Calculated properties

NdRu2P2 (I4/mmm) was studied in r²SCAN, where its minimum Ru–P interatomic distance equals 2.32 Å and its minimum Nd–P interatomic distance equals 3.19 Å.

Ge₂La₆S₁₄Zn (#143) was studied in r²SCAN, where its minimum Ge–S interatomic distance equals 2.18 Å, its minimum Zn–S interatomic distance equals 2.54 Å and its minimum La–S interatomic distance equals 2.85 Å.

BiIn₃Te₂ (#139) was studied in r²SCAN+rVV10, where its minimum In–Te interatomic distance equals 3.02 Å and its minimum Bi–In interatomic distance equals 3.07 Å.

Within r²SCAN+U, hulsite (BFe₃O₅) is found to have a minimum B–O interatomic distance of 1.37 Å and a minimum Fe–O interatomic distance of 1.96 Å.

Al₃Pd₅ (#55) was studied in r²SCAN, where its minimum Pd–Al interatomic distance equals 2.50 Å.

Co₁₂P₇Zr₂ (#174) was studied in r²SCAN, where its minimum Co–P interatomic distance equals 2.11 Å and its minimum Zr–P interatomic distance equals 2.76 Å.

AuCrS₂ (#166) was studied in r²SCAN, where its minimum Au–S interatomic distance equals 2.30 Å and its minimum Cr–S interatomic distance equals 2.40 Å.

Within r²SCAN, Mg₂O₃Sr (#71) is found to have a minimum Mg–O interatomic distance of 2.00 Å and a minimum Sr–O interatomic distance of 2.66 Å.

sillenite Bi₁₂O₂₀Ti was studied in r²SCAN, where its minimum Ti–O interatomic distance equals 1.83 Å and its minimum Bi–O interatomic distance equals 2.08 Å.

Within r²SCAN, Y2Mo4O15 (P21/c) is found to have a minimum Mo–O interatomic distance of 1.74 Å and a minimum Y–O interatomic distance of 2.26 Å.

WO₂ (tungsten(IV) oxide) (#136) was studied in r²SCAN+U, where its minimum W–O interatomic distance equals 2.00 Å.

AlPdSr₂ (#160) was studied in r²SCAN+rVV10, where its minimum Pd–Al interatomic distance equals 2.53 Å, its minimum Sr–Pd interatomic distance equals 3.31 Å and its minimum Sr–Al interatomic distance equals 3.33 Å.

Within r²SCAN, ZnTa2N4 (Fd-3m) is found to have a minimum Zn–N interatomic distance of 2.05 Å and a minimum Ta–N interatomic distance of 2.09 Å.

Within r²SCAN+rVV10, C₁₆H₁₆ClNO₄ (#9) is found to have a minimum H–N interatomic distance of 1.02 Å, a minimum C–H interatomic distance of 1.08 Å, a minimum C–O interatomic distance of 1.24 Å, a C–C nearest-neighbor distance of 1.39 Å and a minimum C–Cl interatomic distance of 1.74 Å.

Within r²SCAN, HfZr3N4 (R-3m) is found to have a minimum Hf–N interatomic distance of 2.25 Å and a minimum Zr–N interatomic distance of 2.28 Å.

C₅Hf₆N (#12) was studied in r²SCAN, where its minimum Hf–C interatomic distance equals 2.30 Å and its minimum Hf–N interatomic distance equals 2.32 Å.

Within r²SCAN, L10 PtZn (P4/mmm) is found to have a minimum Pt–Zn interatomic distance of 2.66 Å.

Sc4SiS2 (Cmcm) was studied in r²SCAN, where its minimum Sc–S interatomic distance equals 2.49 Å and its minimum Sc–Si interatomic distance equals 2.68 Å.

Within r²SCAN, HfZrAu2 (P4mm) is found to have a minimum Hf–Au interatomic distance of 2.85 Å and a minimum Zr–Au interatomic distance of 2.87 Å.

Within r²SCAN+U, CoF2 (Fm-3m) is found to have a minimum Co–F interatomic distance of 2.16 Å.

Within r²SCAN, LiEu4B3N6 (Im-3m) is found to have a minimum B–N interatomic distance of 1.35 Å, a minimum Li–N interatomic distance of 2.32 Å and a minimum Eu–N interatomic distance of 2.63 Å.

Within r²SCAN+rVV10, HPaS₂ (#160) is found to have a minimum Pa–H interatomic distance of 2.19 Å and a minimum Pa–S interatomic distance of 2.73 Å.

K₂MoOCl₅ (potassium pentachlorooxomolybdate(V)) (#62) was studied in r²SCAN+rVV10, where its minimum Mo–O interatomic distance equals 1.66 Å, its minimum Mo–Cl interatomic distance equals 2.40 Å and its minimum K–Cl interatomic distance equals 3.17 Å.

Within r²SCAN, O₇TaY₃ (#63) is found to have a minimum Ta–O interatomic distance of 1.97 Å and a minimum Y–O interatomic distance of 2.19 Å.

OsAl2 (I4/mmm) was studied in r²SCAN, where its minimum Os–Al interatomic distance equals 2.60 Å.

Within r²SCAN+rVV10, AsGeNaS₄ (#63) is found to have a minimum Ge–S interatomic distance of 2.16 Å, a minimum As–S interatomic distance of 2.28 Å and a minimum Na–S interatomic distance of 2.84 Å.

Within r²SCAN+rVV10, Hf₂S₆U (#12) is found to have a minimum Hf–S interatomic distance of 2.53 Å and a minimum U–S interatomic distance of 2.67 Å.

Within r²SCAN, GdYO3 (Pnma) is found to have a minimum Y–O interatomic distance of 2.21 Å and a minimum Gd–O interatomic distance of 2.24 Å.

BiPaS₄ (#12) was studied in r²SCAN+rVV10, where its minimum Pa–S interatomic distance equals 2.60 Å and its minimum Bi–S interatomic distance equals 2.81 Å.

Within r²SCAN, CuNb₂O₆ (copper(II) niobate) (#60) is found to have a minimum Nb–O interatomic distance of 1.79 Å and a minimum Cu–O interatomic distance of 1.94 Å.

AgHg₂InSe₄ (#121) was studied in r²SCAN+rVV10, where its minimum In–Se interatomic distance equals 2.60 Å, its minimum Ag–Se interatomic distance equals 2.63 Å and its minimum Hg–Se interatomic distance equals 2.67 Å.

Within r²SCAN, L12 Fe3Ga (Pm-3m) is found to have a Fe–Fe nearest-neighbor distance of 2.57 Å and a minimum Fe–Ga interatomic distance of 2.57 Å.